First-principles data

vacuum-separated ZrO₂ (001) slab containing 6 cation planes and constructed from the non-centrosymmetric orthorhombic structure (space group Pca2_1), unpassivated film, in-plane lattice biaxially strained by -3%, c is the polar axis, surface names follow its pre-relaxation polarization | r2SCAN+rVV10 (remark: not checked against measurements) | energy of the equally strained crystal that it was cut from relative to the bulk monoclinic (P21/c) phase without strain: 128.3 meV per cation
trivalent Si center back-bonded to two N atoms and one O atom near the Si(001)/Si₄O₅N₂ interface, in the amorphous Si₄O₅N₂, 1.9 Å away from interface 1 | HSE06 (remark: one site in one model; this method missed its lab check) | transition level above valence band of Si (+1/0): 1.13 eV | transition level below conduction band of Si (+1/0): 0.00 eV | transition level above valence band of amorphous Si4O5N2 (+1/0): 3.56 eV | transition level below conduction band of amorphous Si4O5N2 (+1/0): 2.44 eV
La in place of Hf at the 180° domain wall on (010) in polar orthorhombic (Pca21) HfO2, with the tetragonal pattern reversed and the polar layers in register, which is locally Pbca, charge -1, defect at (0, 0, 0) of the non-polar parent's cell, one defect per 53 Å² of wall, wall moving with oxygen staying in its cation tetrahedron | LDA on r2SCAN+rVV10 geometries (remark: not checked against measurements; uncorrected for its images' field, which can attract the wall) | barrier for the wall to step through the defect (easier direction): 1.742 eV | barrier for the wall to step through the defect (harder direction): 1.838 eV | highest overall climb for the wall to pass the defect (easier direction): 2.183 eV | highest overall climb for the wall to pass the defect (harder direction): 2.250 eV
polar o-ZrO₂ co-doped on the cation sublattice with Mg (3.12%) and Mo (3.12%), fully relaxed, single Zr₃₀MgMoO₆₄ SQS | r2SCAN (remark: not checked against measurements) | lattice constant a: 5.286 Å | lattice constant b: 5.063 Å | lattice constant c: 5.092 Å
amorphous mixed oxide of indium, gallium and zinc in the atomic proportions 1:2:1, O atom (bonded to 1 In and 3 Zn at 1.94 to 2.15 Å), non-defective cell, melt-quench realization 3 | LAK on r2SCAN geometries (remark: such values missed their lab check; a learned potential made the glass) | quadrupole coupling C_Q of ¹⁷O: -1.55 MHz
Ga–O bond cleavage in Ga(OH)₂(H₂O)-OGa(OH)₂(H₂O) (Ga₂O₃ cluster model) by HF₂⁻ and NH₄⁺ in aqueous solution, extra explicit H2O: 3, etchant: 1 mol/L, preassociated, pathway: metal binds incoming ligand first | ωB97M-V/SMD//B3LYP-D4 (remark: this method missed its lab check; includes the metal's uptake of water; the metal may hold too few waters; forms with a further bridge, which can be much lower, were left out) | Gibbs energy of the product complex relative to the separated reactants (25 °C): -22.5 kJ/mol
half-reaction [As(HPO₄)(OH)₄]⁻(aq) + 2 H⁺(aq) + 2 e⁻ → [As(HPO₄)(OH)₂]⁻(aq) + 2 H₂O, ligand, in any protonation state: phosphate | ωB97M-V/SMD//B3LYP-D4 with 12 explicit outer waters (remark: the method's mean absolute error on like measurements is 0.19 V) | standard reduction potential vs SHE: 0.62 V
EtCpH adsorbed on bare Cu(111), coverage 1.14 per nm², intact | r2SCAN+rVV10 (remark: this method missed its lab check) | adsorption energy (negative if bound): -1.08 eV
the reaction CH3CH2C* → CH3CHC* + H* on Co(0001) | harmonic transition-state theory on RPBE//rev-vdW-DF2 | log10 of the forward rate constant in s⁻¹ (200 °C): 5.3 | log10 of the forward rate constant in s⁻¹ (300 °C): 6.6 | log10 of the forward rate constant in s⁻¹ (400 °C): 7.5 | log10 of the backward rate constant in s⁻¹ (300 °C, per site at unit coverages): 8.0
MoOCl₂(ads) → MoCl₂(ads) + O(ads) on the Mo(110) surface | harmonic transition-state theory on RPBE//rev-vdW-DF2 (remark: the saddle has no imaginary mode on a rigid slab) | log10 of the forward rate constant in s⁻¹ (200 °C): 11.9 | log10 of the forward rate constant in s⁻¹ (300 °C): 11.9 | log10 of the forward rate constant in s⁻¹ (400 °C): 12.0 | log10 of the backward rate constant in s⁻¹ (300 °C, per site at unit coverages): 4.8
clean NiAl(110), surface Al atom (bonded to 6 Ni and 4 Al, and to N of the adsorbate; 0.1 Å above the adsorbate-free surface's top heavy atom) beside intact adsorbed N2O, 1.08 nm⁻² coverage | PBEsol ΔSCF on r2SCAN+rVV10 geometries (remark: its lab check passed, but had no case like this; its calibration, in a metal, may not carry over; at best metastable, as a reacted form is lower) | core-level Al 2p3/2 binding energy (from the Fermi level, calibrated to one measured line): 72.72 eV
tetragonal lead titanium oxide (space group No. 99), Ru_{Ti} | r2SCAN (remark: the spin is unsure) | unpaired electrons (charge +2): 2 | unpaired electrons (charge +1): 3 | unpaired electrons (charge 0): 2 | unpaired electrons (charge -1): 1 | unpaired electrons (charge -2): 0.0 | local moment on the Ru atom (charge +2, in its PAW sphere): 1.29 μB